compound, space group, method, result
In4NPAs2, P-4m2, PBEsol, "elastic stiffness constant C44 35.99 GPa; Hill-averaged Poisson ratio 0.319; Vickers hardness (empirical model) 4.377 GPa; speed of sound (longitudinal, polycrystalline) 4.371 km/s; aggregate shear-wave velocity V_S 2.252 km/s; Debye temperature Θ_D from the average sound velocity 261.2 K"
Co2 Cu1 Nb1, P4/mmm, MS2, density of electronic states g(E) within roughly 0.2 eV on either side of the Fermi level 0.213 states/eV per atom; mean Fermi velocity ⟨v_F⟩ 4.259 10⁵ m/s